Task: estimate the r2SCAN meta-GGA result for RbYTeSe [R3m].
Answer: shear modulus μ 21 GPa and elastic modulus 53 GPa

Q: What does r2SCAN meta-GGA give for NiIn8Te6 [Fm-3m]?
A: The shear modulus μ is 12 GPa and the elastic modulus is 33 GPa.

Task: estimate the r2SCAN meta-GGA result for TiFeCuSb [F-43m].
Answer: shear modulus μ 22.4 GPa and elastic modulus 63.4 GPa

Q: What does r2SCAN+rVV10 give for NaW2O4F5 [P1]?
A: The shear modulus μ is 10 GPa and the elastic modulus is 26 GPa.

Q: What does r2SCAN meta-GGA give for NiAlSi [F-43m]?
A: The shear modulus μ is 70 GPa and the elastic modulus is 181 GPa.

Q: What does r2SCAN meta-GGA give for BiGeSbO6 [P312]?
A: The shear modulus μ is 75 GPa and the elastic modulus is 193 GPa.

Q: What does r2SCAN meta-GGA give for Mg24HgZn7O32 [P4/mmm]?
A: The shear modulus μ is 111 GPa and the elastic modulus is 273 GPa.

Task: estimate the r2SCAN meta-GGA result for NiPt3Si4 [Pm].
Answer: shear modulus μ 82 GPa and elastic modulus 215 GPa

Q: What does r2SCAN+U give for Fe2P2O7 [P-1]?
A: The shear modulus μ is 51 GPa and the elastic modulus is 133 GPa.

Task: estimate the r2SCAN+rVV10 result for KPt2In2 [I4/mmm].
Answer: shear modulus μ 19 GPa and elastic modulus 53 GPa

Q: What does r2SCAN meta-GGA give for Zr6Pd16Al7 [Fm-3m]?
A: The shear modulus μ is 64 GPa and the elastic modulus is 170 GPa.

Task: estimate the r2SCAN+rVV10 result for Pd2Te7 [R-3].
Answer: shear modulus μ 25 GPa and elastic modulus 67 GPa

Task: estimate the r2SCAN meta-GGA result for PdSn2 [I41/acd].
Answer: shear modulus μ 33 GPa and elastic modulus 89 GPa

Task: estimate the r2SCAN meta-GGA result for Ca3CuGa2P3S [R-3m].
Answer: shear modulus μ 51 GPa and elastic modulus 124 GPa

Q: What does r2SCAN meta-GGA give for K8Sr8BiV7O32 [P1]?
A: The shear modulus μ is 30 GPa and the elastic modulus is 76 GPa.

Task: estimate the r2SCAN meta-GGA result for Zn2GeSiAs4 [I-4].
Answer: shear modulus μ 46 GPa and elastic modulus 114 GPa

Task: estimate the r2SCAN meta-GGA result for NbNi6Al [P63/mmc].
Answer: shear modulus μ 104 GPa and elastic modulus 268 GPa

Q: What does r2SCAN+rVV10 give for Sc2HfSe5 [C2/m]?
A: The shear modulus μ is 31 GPa and the elastic modulus is 75 GPa.

Q: What does r2SCAN+rVV10 give for BiInO2F2 [P2/c]?
A: The shear modulus μ is 43 GPa and the elastic modulus is 114 GPa.

Q: What does r2SCAN+rVV10 give for VO2(OH)·H2O [Pc]?
A: The shear modulus μ is 28 GPa and the elastic modulus is 71 GPa.

Q: What does r2SCAN meta-GGA give for KSc3As2Te2 [R-3m]?
A: The shear modulus μ is 34 GPa and the elastic modulus is 85 GPa.

Q: What does r2SCAN+rVV10 give for CsHf9In2Bi3 [P-3m1]?
A: The shear modulus μ is 16 GPa and the elastic modulus is 43 GPa.

Task: estimate the r2SCAN meta-GGA result for titanium(IV) nitride [C2/m].
Answer: shear modulus μ 140 GPa and elastic modulus 348 GPa

Task: estimate the r2SCAN+rVV10 result for W2Te3Se [P-6m2].
Answer: shear modulus μ 34 GPa and elastic modulus 81 GPa

Q: What does r2SCAN+D4 give for graphane (CH) [P-3m1]?
A: The shear modulus μ is 69 GPa and the elastic modulus is 162 GPa.

Task: estimate the r2SCAN meta-GGA result for Nb4WSi3 [I4/mcm].
Answer: shear modulus μ 120 GPa and elastic modulus 305 GPa

Q: What does r2SCAN meta-GGA give for BaAu2O4 [Pnma]?
A: The shear modulus μ is 18 GPa and the elastic modulus is 49 GPa.

Task: estimate the r2SCAN meta-GGA result for scandium aluminate [C2/m].
Answer: shear modulus μ 85 GPa and elastic modulus 219 GPa
In experiments on ScAlO3 (perovskite, Pnma), the shear modulus is 140 GPa (isotropic aggregate).

Q: What does r2SCAN meta-GGA give for MnP-type iridium monosilicide [Pnma]?
A: The shear modulus μ is 95 GPa and the elastic modulus is 251 GPa.

Task: estimate the r2SCAN+rVV10 result for Ru2TaIn [Fm-3m].
Answer: shear modulus μ 128 GPa and elastic modulus 327 GPa

Q: What does r2SCAN meta-GGA give for Na13Nb4O17 [P-1]?
A: The shear modulus μ is 51 GPa and the elastic modulus is 126 GPa.

Task: estimate the r2SCAN+rVV10 result for LiBiSe2 [C2/c].
Answer: shear modulus μ 24 GPa and elastic modulus 61 GPa